Calculated properties

At the GGA-PBE level, phosphorus replacing carbon (P_C) (next to 4 Si) in SnSi3C2Ge2 (R3m) (doped with 12.5% phosphorus) shows a N(E) within ~0.4 eV of EF of 0.121 states/eV per atom.